compound	space group	method	result
Pb3CdSe2Te2	R3m	PBEsol	hole mass (harmonic mean over directions) 0.274 m_e
InBPAs	R3m, rhombohedral	PET-OMat-S+D3(BJ) (machine-learned potential)	shear modulus (Hill average) 43.58 GPa; Young's modulus (Hill average) 110.0 GPa; elastic constant C11 119.9 GPa; elastic constant C12 36.60 GPa; elastic constant C13 50.83 GPa; elastic constant C33 201.9 GPa